[DFT (r2SCAN)] ordered Cu2Te0.5Se2.5 in Pmmn, orthorhombic: Cu–Se nearest-neighbor distance = 2.33 Å, Se–Se nearest-neighbor distance = 2.38 Å, Cu–Te nearest-neighbor distance = 2.52 Å
[DFT (r2SCAN)] MgNi6Ga6 in Immm: Ni–Ga nearest-neighbor distance = 2.44 Å, Mg–Ga nearest-neighbor distance = 2.68 Å
[DFT (r2SCAN)] Ce4TiO4S4 in C2/m, monoclinic: Ti–O nearest-neighbor distance = 1.91 Å, Ce–O nearest-neighbor distance = 2.30 Å, Ti–S nearest-neighbor distance = 2.56 Å, Ce–S nearest-neighbor distance = 2.99 Å
[DFT (r2SCAN)] Y3Mg3Cu2Au in P-62m: Mg–Au nearest-neighbor distance = 2.75 Å, Mg–Cu nearest-neighbor distance = 2.86 Å, Y–Cu nearest-neighbor distance = 3.03 Å